Simulation summary

Within r2SCAN + defect scattering theory, interstitial Cl in TaSi2 in P6222 (remark: not checked against measurements; a host atom left its site as it relaxed; another form has nearly the same energy) is found to have a direction-averaged residual resistivity per atomic percent in the dilute limit of 57.9 μΩ cm per at.%, an a-axis residual resistivity per atomic percent in the dilute limit of 65.1 μΩ cm per at.% and an out-of-plane (c-axis) residual resistivity per at.%, dilute limit of 43.4 μΩ cm per at.%.
The band of the C-N stretch of N bonded to C and Mo (mixed with the skeletal bend at C bonded to three C and N; Mo-N stretch of N bonded to C and Mo; one mode per cell) at the reacting site after the step O-H* + Mo(NtBu)2(NMe2)2 → O-Mo(NtBu)2(NMe2)* + HNMe2 on α-cristobalite SiO2(101) surface with 4.9 single silanol groups per nm² (cell covering 1.6 square nanometres) was studied in r2SCAN+rVV10 (remark: the product may have lower forms), where its ⟨d⟩ of the stretching bonds equals 1.444 Å, its Cartesian interatomic force constant along the bond equals 15.0 eV/Å² and its contribution of the assigned motion to the band equals 29 %.
the isolated neutral Cu–Lu diatomic system (lowest electronic state identified) was studied in scalar-relativistic r2SCAN, where its excitation energy from the lowest to the next electron configuration found at 1.6 Å equals 0.13 eV, its excitation energy from the lowest to the next electron configuration found at 1.8 Å equals 0.03 eV, its excitation energy from the lowest to the next electron configuration found at 2 Å equals 0.27 eV and its excitation energy from the lowest to the next electron configuration found at 2.2 Å equals 0.53 eV.
the reaction Co(tmeda)Cl2* + H* → Co(tmeda)Cl* + HCl* on Si-terminated CoSi2(111) (tmeda: tetramethylethylenediamine) was studied in optB88-vdW//rev-vdW-DF2 (remark: this method puts whole depositions too far uphill), where its Δ_rE for separately adsorbed species equals 0.28 eV.
A Cl atom (bonded to B) of intact adsorbed BCl3 on clean NiAl(110) surface (surface coverage 1.08 nm⁻²) was studied in r2SCAN+rVV10, where its bond distance R(Cl–B) equals 1.82 Å and its height z (z = 0 at the top heavy atom of the adsorbate-free surface) equals 3.0 Å.
Within HSE06 on r2SCAN geometries, an In atom (bonded to 5 O; to 6 O without the defect; 2.81 Å from the defect) at interstitial H (charge +1; as a hydroxyl; nearest metals Ga at 2.4 Å, In at 2.4 Å, Ga at 2.6 Å, Ga at 2.6 Å and In at 2.8 Å) in non-crystalline In-Ga oxide of metal composition In:Ga = 2:1 (remark: such values missed their lab check, which had only other elements; a learned potential made the glass; includes a lasting rearrangement of the glass) is found to have a quadrupole coupling constant C_Q of ¹¹⁵In of -269 MHz.
Within HSE06-D3(BJ)//r2SCAN+rVV10, the etch step *Zr + *OH + HF(g) + NH3(g) → *Zr-F + H2O(g) + NH3(g) (HF turning OH into H2O, with NH3 as the proton's relay) on hydroxylated monoclinic ZrO2(-111), with 4.5 bridging OH per nm² (1.33 nm² cell) (remark: not checked against measurements; no saddle was found; the barrier from the intact adsorbed state is unknown) is found to have an effective barrier including desorption, defined as the largest rise from any state to a later state of 1.80 eV.
the intermediate in the aqueous cleavage of the Si-H bond of Si(OSiH3)3-H (a cluster model of silicon's native oxide) by HO2⁻ (keeping its O-O bond) (3 further explicit waters, etchant at 1 mol/L, associative path; at this point: adduct) was studied in ωB97M-V/SMD//B3LYP-D4, where its Wiberg bond index of the Si–H bond to the leaving group equals 0.80, its IAO net charge q(Si) of the central atom equals 1.60 e and its IAO atomic charge on the departing H atom equals -0.23 e.
Within r2SCAN+rVV10, wurtzite AlN with Mg on 16.7% of the cation sites and V on 8.33% of the cation sites (stress-free, one quasi-random Al36Mg8V4N48 cell) is found to have a mass density ρ of 3.276 g/cm³, an effective polar phonon frequency (⊥ c) of 620 cm⁻¹ and an effective polar phonon frequency along c of 568 cm⁻¹.
Within DFT (PBEsol), Si at the coincidence interface between Ru(0001) and β-Si3N4(0001) (solute coverage 1 atom per 1.58 nm², 25:3 coincidence cell, 30° rotation, Si3N4 strained 2.6% and 2.6%) (remark: not checked against measurements; an idealized interface, with no sites tried inside the Si3N4) is found to have a solute binding energy at the most stable site relative to a substitutional site in bulk Ru, negative if bound of -1.14 eV.
A silicon interstitial defect in indium gallium zinc oxide in No. 160 was studied in DFT (r2SCAN) (remark: the guest may have taken a host atom's site; this charge state isn't settled), where its silicon Bader net charge at a total defect charge of +4 equals 3.30 e and its silicon Bader net charge at a total defect charge of +3 equals 3.30 e.
the surface step CH3C(O)O* + O* → CH2C(O)O* + OH* on the (0001) face of ruthenium was studied in RPBE//rev-vdW-DF2 (remark: the barrier may be too low, as DFT didn't follow the whole path), where its energy barrier measured from the isolated adsorbed reactants equals 2.02 eV.
One H2O molecule in Al2SiO5 glass (at the minimum-energy site of one simulation cell, centre 2.23 Å from the closest atom of the guest-free glass, closest contact H···O = 1.61 Å) was studied in PBE0-D3(BJ) on r2SCAN+rVV10 geometries (remark: not checked against measurements; a learned potential made the glass; bonds of the glass change; for the intact gas, which may also react with the glass), where its energy of solution from the gas phase (negative if energetically favourable) equals -1.63 eV.
Within scalar-relativistic r2SCAN, the isolated neutral Ni–Pd diatomic system (unrestricted formalism, lowest electronic state obtained) is found to have a net number of unpaired electrons at 0.8 Å of 0.00, a net number of unpaired electrons at 0.9 Å of 0.00, a net number of unpaired electrons at 1 Å of 0.00, a net number of unpaired electrons at 1.3 Å of 0.00, a net number of unpaired electrons at 1.4 Å of 0.00 and a net number of unpaired electrons at 1.5 Å of 2.
Within DD-PBE0 + transition-state theory with r2SCAN prefactors, molecular H2 trapped interstitially in an amorphous In/Ga/Zn oxide, In:Ga:Zn = 2:1:2 (mean over sites beside voids) (remark: a learned potential made the glass; not checked against measurements) is found to have a log10 of the lowest-barrier hop rate per second, H2 → H on metal + hydroxyl, charge 0, 100 °C of 7.4, a log10 of the lowest-barrier hop rate per second, H2 → H on metal + hydroxyl, charge 0, 250 °C of 8.7 and a log10 of the lowest-barrier hop rate per second, H2 → H on metal + hydroxyl, charge 0, 400 °C of 9.5.
an unsupported (112) nanosheet comprising 6 cationic layers of t-HfO2 (P42/nmc) (indices defined for lattice constants 3.6, 3.6, 5.2 Å, nothing adsorbed, not allowed to lower its symmetry) was studied in PBEsol on r2SCAN+rVV10 geometries (remark: not checked against measurements; keeps its phase only while its symmetry is held), where its surface energy σ (mean of both faces) equals 1.69 J m⁻², its total energy relative to the bulk m-phase (P21/c) equals 774.1 meV per cation and its magnitude of the vacuum potential step across the slab equals 0.00 eV.
Within rev-vdW-DF2//r2SCAN+rVV10, the reaction Mo(C6H6)2 → C12H11Mo* + H* (by C-H scission) on bare molybdenum(110) (cell footprint 1.12 nm²) (remark: r2SCAN+rVV10 missed its lab check on barriers; a structure isn't fully relaxed; crowded by its periodic images) is found to have a transition-state level, with the zero of energy at the separated reactants of -2.93 eV.
the gas-phase reaction H2O + Si(OH)3(Si(OH)3) → SiH(OH)3 + Si(OH)4 (second reactant: a molecular model of an oxygen vacancy, which is an Si-Si bond; surface modeled: silica) was studied in CCSD(T)//ωB97X-D3(BJ) (remark: not checked against measurements), where its Δ_rH(298 K) equals -140.9 kJ/mol.
Within ωB97X-D3(BJ), the saddle point for the gas-phase TiCl4 + SiH(CH3)3 → TiHCl3 + SiCl(CH3)3 ligand-exchange reaction (on the singlet potential energy surface) is found to have a breaking titanium–chlorine bond distance of 2.34 Å, a bond order (Mayer) of the Ti–Cl bond undergoing cleavage of 0.74, a breaking silicon–hydrogen bond distance of 1.70 Å, a bond order (Mayer) of the Si–H bond undergoing cleavage of 0.35, a distance between the Ti and H atoms of the bond being made of 1.74 Å and a Mayer bond index for the forming Ti-H bond of 0.56.
gaseous AlH2(NHtBu) (name: (tert-butylamido)dihydridoaluminium) was studied in binary-encounter-Bethe (BEB) theory on Hartree-Fock orbitals with an ωB97M-V threshold (remark: not checked against measurements), where its total electron-impact ionization cross section Q_ion(70 eV) equals 16.5 Å², its total electron-impact ionization cross section Q_ion(100 eV) equals 15.9 Å², its total electron-impact ionization cross section Q_ion(200 eV) equals 12.5 Å², its total electron-impact ionization cross section Q_ion(500 eV) equals 7.22 Å² and its total electron-impact ionization cross section Q_ion(1000 eV) equals 4.35 Å².
a Si DB with three O nearest neighbours near the Si(001)/SiO2 interface (model #2) (2.6 Å into the amorphous SiO2 from interface 1, total charge 0, reaction: Si-H → bare Si + H on a nearby anion) was studied in RPBE + transition-state theory with a kT/h prefactor (remark: one path at one site in one model; the products have a lower arrangement; the same calculation in HSE06 missed its lab check), where its log10(k_reverse [s⁻¹]) at 125 °C, incl. ZPE equals 4.7 and its log10(k_reverse [s⁻¹]) at 400 °C, incl. ZPE equals 8.3.
polar orthorhombic (space group No. 29) Hf0.5Zr0.5O2 with Si on 6.25% of cation sites and uncompensated V_O on 1.56% of the O sublattice (fully relaxed, one Hf15Zr15Si2O63 special quasirandom structure (SQS), single-domain, x_1 along the long axis and x_3 along P, with P referenced to fluorite) was studied in DFT (r2SCAN) (remark: not checked against measurements; the polar phase is strongly distorted), where its second-order elastic constant C44 equals 77 GPa, its second-order elastic constant C55 equals 20 GPa and its second-order elastic constant C66 equals 87 GPa.
Within r2SCAN+rVV10//rev-vdW-DF2, the dissociation of Rh(acac)(CO)* into Rh(CO)* and acac* on the Rh(211) surface (acac: acetylacetonate) (remark: this method puts whole depositions too far uphill; the slab's lower magnetic state isn't used) is found to have a Δ_rE for separately adsorbed species of -0.19 eV.
Within scalar-relativistic LDA, the isolated neutral Mg–Kr diatomic system (unrestricted formalism, lowest electronic state obtained) (remark: unlike r2SCAN's) is found to have a net number of unpaired electrons at 0.3 Å of 2, a net number of unpaired electrons at 0.35 Å of 2, a net number of unpaired electrons at 0.4 Å of 2, a net number of unpaired electrons at 0.45 Å of 2, a net number of unpaired electrons at 0.5 Å of 2 and a net number of unpaired electrons at 0.6 Å of 2.
Within hybrid DFT (HSE06), a zirconium atom occupying a lanthanum lattice site in hexagonal lanthanum oxide (net spin moment: 0 μB for charge +1, 1 μB for charge 0, metastable defect configuration for charge +1) (remark: the host also self-traps holes; such values missed their lab check) is found to have a FWHM at 0 K of the luminescence from hole capture by a centre of charge 0 of 0.49 eV.
Within scalar-relativistic PBE0, an isolated pair of neutral Al and I atoms (lowest electronic state found, head-on collision, by centre-of-mass energy) (remark: not checked against measurements) is found to have a closest-approach distance at 1000 eV of 0.549 Å and a closest-approach distance at 3000 eV of 0.3682 Å.
Within rev-vdW-DF2, AlF on the Al/Ir-terminated (110) surface of IrAl is found to have a ΔZPVE on adsorption of 0.05 eV, a sum of net atomic Bader charges over the adsorbate of 1.13 e, a work function change upon adsorption at one adsorbate per 1.02 nm² of 0.37 eV and a highest unscaled harmonic adsorbate frequency ω_max of 837 cm⁻¹.
An O atom (bonded to 2 In and 1 Ga; 2.94 Å from the defect) at interstitial H (charge -1; as H on metal; nearest metals In at 1.8 Å, In at 1.9 Å, Ga at 3.1 Å, In at 3.2 Å and In at 3.4 Å) in amorphous In-Ga oxide (In:Ga = 3:1) was studied in LAK on r2SCAN geometries (remark: such values missed their lab check; a learned potential made the glass; usually not the lowest form at this charge; includes a lasting rearrangement of the glass), where its nuclear quadrupole coupling constant C_Q of ¹⁷O equals 4.25 MHz.
Within ωB97M-V//PBE0-D3(BJ), the gas-phase reaction SiH3OCH(CH3)2 → SiHOCH(CH3)2 + H2 (remark: this method missed its lab check on main-group barriers) is found to have an activation enthalpy at 298 K (one step) of 261.9 kJ/mol.
the Sc adatom on Al/Sc-terminated C15 Al2Sc(110) (most stable bulk-truncated termination) was studied in DFT (r2SCAN) (remark: this method missed its lab check on pure metals' adatoms; its lowest form is Sc on Al's site plus Al adatom; no saddle was resolved above the path's highest minimum; the saddle point is unconfirmed; uses lower magnetic states in which it wasn't relaxed; this ideal face wouldn't be stable in equilibrium), where its activation energy for migration along [-110] equals 1.79 eV, its sum of formation and migration energies for diffusion along [-110], stoichiometric composition at 300 °C equals 2.38 eV and its energy barrier for migration parallel to [-110] from the lowest metastable minimum on the path equals 1.38 eV.
germanium in place of an tantalum atom in amorphous Ta4N5 (avg. over sites) was studied in PBEsol on r2SCAN geometries (remark: not checked against measurements; a learned potential made the glass), where its E_sub with μ_Ge and μ_Ta set to the bulk elements equals 2.73 eV.
Y3Pt2Ga9 in No. 71 (r²SCAN geometry, a < b < c setting) was studied in LAK, where its (ρ₀λ)_a, constant mean free path equals 16.0 ×10⁻¹⁶ Ω m², its ρ₀λ product along b (constant mean free path approximation) equals 18.1 ×10⁻¹⁶ Ω m², its ρ₀λ product along c (constant mean free path approximation) equals 35.4 ×10⁻¹⁶ Ω m² and its resistivity × mean free path (constant MFP, based on direction-averaged conductivity) equals 20.5 ×10⁻¹⁶ Ω m².